Simulation summary

| Crystal | Space group | Case | Functional | Remark | Result |
|---|---|---|---|---|---|
| α-As2Te3 | C2/m | W on As's site, on the 4i site with 6 Te neighbours at a mean 2.87 Å, with the pure elements as reservoirs | r2SCAN+rVV10 with HSE06 band edges | not checked against measurements | formation energy with the Fermi level at midgap 0.86 eV; energetically most favorable charge state, Fermi level halfway between VBM and CBM 1 e |
| GaMe3 adsorbed on bare anatase TiO2(101) | - | 0.86 intact molecules per nm² | r2SCAN+rVV10 | not checked against measurements | adsorption energy E_ads (negative = exothermic) -1.13 eV |
| gas-phase reaction Se(NEtMe)2 → Se(NHMe)(NEtMe) + C2H4 | - | - | transition-state theory on ωB97M(2)//PBE0-D3(BJ) | not checked against measurements | base-10 logarithm of the high-pressure limiting rate constant (in s⁻¹) at 200 °C -17.2; base-10 logarithm of the high-pressure limiting rate constant (in s⁻¹) at 300 °C -11.8; base-10 logarithm of the high-pressure limiting rate constant (in s⁻¹) at 400 °C -8.1 |
| gaseous bis(acetylacetonato)zinc (Zn(acac)2) | - | C atom (bonded to O and 2 C; one of 4 alike), isolated, in vacuum | HSE06 ΔSCF on r2SCAN+rVV10 geometries | its lab check passed, but lacked some of these elements | vacuum-referenced C 1s core-level binding energy calibrated against one experimental peak 292.63 eV; ΔBE(C 1s) vs. gas-phase CH4 (reference C bonded to 4 H) 1.79 eV |